Computed values

Pt8In2Al [P4/mmm] / r²SCAN / net magnetic moment μ 0.0 Bohr magnetons per atom
Br5Fe3O2 [C2, no. 5] / r2SCAN+U+rVV10 / D_calc 3.45 g/cm^3 / energy relative to competing phases 173 meV/atom
Co3Mn8Ni2Pd3 [Pm-3m, no. 221] / r²SCAN / calculated band gap 0.0 eV
Os7V8W5 [P4/mmm, no. 123] / r²SCAN / V/N 14 Å³/atom
LiErS2 [R-3m] / HSE (remark: 4f levels left out) / calculated minimum direct energy gap 3.52 eV
SrCu2Al [R-3m] / GGA-PBE / heat of formation -0.2 eV/atom
Mg4P2Te [Fd-3m] / r²SCAN / V/N 25 Å³/atom
BIN2Sr2 [P63/mmc, no. 194] / HSE / calculated minimum direct energy gap 3.88 eV